Calculated properties

1. Bi2Te3-type In2Te3, under uniaxial strain of -1.2% in the [0001] direction: LDA+SOC electronic DOS in a window of about ±0.2 eV centered on the Fermi energy 0.319 states/eV per atom
2. ZnCuZrHf in P4mm, no. 99, with the lattice vectors of HfZrPdZn: PBEsol electronic DOS in a window of about ±0.2 eV centered on the Fermi energy 1.151 states/eV per atom, Fermi-surface average of vF 2.107 10⁵ m/s, direction-averaged Drude plasma frequency 3.580 eV, Drude plasma frequency for light polarized in the basal plane 3.761 eV, unscreened plasma frequency along c 3.185 eV, directionally averaged resistivity–mean free path product 11.91 10⁻¹⁶ Ω m²
3. La2AgMg in Amm2, on the lattice of Sr2AgMg: LDA+U electronic DOS in a window of about ±0.2 eV centered on the Fermi energy 1.847 states/eV per atom, Fermi-surface average of vF 1.703 10⁵ m/s
4. SnZn2AuCa in I4mm, no. 107, with the lattice vectors of CaAuZn2Ge: HSE06 electronic DOS in a window of about ±0.2 eV centered on the Fermi energy 0.313 states/eV per atom
5. VTiGe in P4/nmm, no. 129, under +2.4% shear between [001] and [110]: r²SCAN+SOC electronic DOS in a window of about ±0.2 eV centered on the Fermi energy 0.530 states/eV per atom, strain energy 2.511 meV atom⁻¹, τ 2.242 GPa
6. rutile IrO2, under uniaxial strain of -3% in the [001] direction: PBEsol electronic DOS in a window of about ±0.2 eV centered on the Fermi energy 0.472 states/eV per atom, direction-averaged Drude plasma frequency 3.967 eV, Drude plasma frequency for light polarized in the basal plane 4.359 eV, unscreened plasma frequency along c 3.037 eV, directionally averaged resistivity–mean free path product 11.81 10⁻¹⁶ Ω m², bulk resistivity × MFP, basal plane 10.21 10⁻¹⁶ Ω m²
7. GeTe3 in P4/mmm, no. 123: PBEsol (remark: doubtful) electronic DOS in a window of about ±0.2 eV centered on the Fermi energy 0.408 states/eV per atom, Fermi-surface average of vF 10.73 10⁵ m/s
8. Ti2CGe MAX phase, under biaxial strain of +1.5% in the (10-10) plane: HSE03 electronic DOS in a window of about ±0.2 eV centered on the Fermi energy 0.326 states/eV per atom, strain energy 7.067 meV atom⁻¹, mean in-plane normal stress in the tension-positive convention 5.561 GPa